Simulation summary

Task: estimate the PBEsol ΔSCF on r2SCAN+rVV10 geometries result for a C atom (in C6H16HfN2; bonded to 2 H, N and C; one of 2 alike) of the adsorbed product of the step O-H* + O-Hf(NEtMe)3* → (O)2Hf(NEtMe)2* + HNEtMe (earlier: Hf(NEtMe)4 binds at O-H and loses NEtMe as HNEtMe) on hydroxylated monoclinic HfO2(001) surface (7.6 bridging OH/nm²) (0.95 nm⁻² coverage) (remark: not checked against measurements; the product may have lower forms).
Answer: core-level C 1s binding-energy shift (relative to C bonded to 2 H, N and C in gaseous Hf(NEtMe)4) -0.13 eV

Task: estimate the PBEsol ΔSCF on r2SCAN+rVV10 geometries result for a C atom (in C2H6AlO3; bonded to 3 H and O) of the adsorbed product of the step O-AlMe2* + O3 → O-AlMe(OOOMe)* (earlier: AlMe3 monomer binds at O-H and loses Me as CH4) on (0001)-oriented α-Al2O3 with its surface hydroxylated to 15.3 bridging OH per nm² (0.73 nm⁻² coverage) (remark: not checked against measurements; the product may have lower forms).
Answer: core-level C 1s binding-energy shift (relative to C bonded to 3 H and Al in gaseous AlMe3) 1.11 eV

Task: estimate the r2SCAN ΔSCF on r2SCAN+rVV10 geometries result for a C atom (bonded to H and 2 C, and to Ti of the surface; one of 2 alike) of intact adsorbed thiophene on bare (001) surface of C54-TiSi2 (0.64 nm⁻² coverage) (remark: not checked against measurements; the thin slab distorts; the surface is metastable, as it has a lower form).
Answer: core-level C 1s binding-energy shift (relative to C bonded to H and 2 C in gaseous thiophene, after adding the adsorbate-free surface's work function) -2.37 eV, initial-state part of the C 1s shift (relative to C bonded to H and 2 C in gaseous thiophene, after adding the adsorbate-free surface's work function) 0.81 eV and final-state (screening) part of the C 1s shift (relative to C bonded to H and 2 C in gaseous thiophene, after adding the adsorbate-free surface's work function) -3.18 eV

Task: estimate the PBEsol ΔSCF on r2SCAN+rVV10 geometries result for a C atom (in C8H23HfN4; bonded to 3 H and C; one of 2 alike) of the adsorbed product of the step O-Hf(NEtMe)3* + Me2NNH2 → O-Hf(NEtMe)2(NHNMe2)* + HNEtMe (earlier: Hf(NEtMe)4 binds at O-H and loses NEtMe as HNEtMe) on α-cristobalite SiO2(101) surface with 4.9 single silanol groups per nm² (0.61 nm⁻² coverage) (remark: not checked against measurements; the product may have lower forms).
Answer: core-level C 1s binding-energy shift (relative to C bonded to 3 H and C in gaseous Hf(NEtMe)4) -0.45 eV

Q: What does PBEsol ΔSCF on r2SCAN+rVV10 geometries give for a C atom (in C5H4; bonded to H and 2 C, and to Ru of the surface; C-C 1.47 to 1.48 Å, C-surface Ru 2.10 Å; one of 2 alike) of the adsorbed product of the step C5H5* → C5H4* + H* (earlier: Cp is adsorbed alone) on bare Ru(0001) (coverage 0.99 per nm²) (remark: not checked against measurements; the product may have lower forms)?
A: The core-level C 1s binding-energy shift (relative to C bonded to H and 2 C in gaseous CpH, 1.35 and 1.46 Å from its heavy neighbours, after adding the adsorbate-free surface's work function) is -1.45 eV.

Task: estimate the r2SCAN ΔSCF on r2SCAN+rVV10 geometries result for a C atom (in C2H6N; bonded to 3 H and N; one of 2 alike) of the adsorbed product of the step Hf(NMe2)4 → Hf(NMe2)3* + NMe2* on clean TiN(100) slab (0.86 nm⁻² coverage) (remark: not checked against measurements; the program warned about the relaxation's electronic state; the product may have lower forms; the hole is probably overscreened in this small cell).
Answer: core-level C 1s binding-energy shift (relative to C bonded to 3 H and N in gaseous Hf(NMe2)4, after adding the adsorbate-free surface's work function) -2.07 eV and final-state (screening) part of the C 1s shift (relative to C bonded to 3 H and N in gaseous Hf(NMe2)4, after adding the adsorbate-free surface's work function) -1.96 eV

Task: estimate the RPBE ΔSCF on r2SCAN+rVV10 geometries result for a C atom (in CH3; bonded to 3 H, and to 2 Ru of the surface) of reacted SiMe3F (split into C2H6FSi (on Ru) and CH3 (on Ru)) on clean RuAl(110) slab (1.00 nm⁻² coverage) (remark: not checked against measurements; other products may be lower).
Answer: core-level C 1s binding-energy shift (relative to C bonded to 3 H and Si in gaseous SiMe3F, after adding the adsorbate-free surface's work function) -1.59 eV

Task: estimate the PBEsol ΔSCF on r2SCAN+rVV10 geometries result for a C atom (bonded to H and 2 C, and to Mo of the surface; C-C 1.43 to 1.46 Å, C-surface Mo 2.21 Å; one of 2 alike) of intact adsorbed benzaldehyde on bare Mo(110) (coverage 0.89 per nm²) (remark: not checked against measurements).
Answer: core-level C 1s binding-energy shift (relative to C bonded to H and 2 C in gaseous benzaldehyde, 1.38 and 1.39 Å from its heavy neighbours, after adding the adsorbate-free surface's work function) -1.97 eV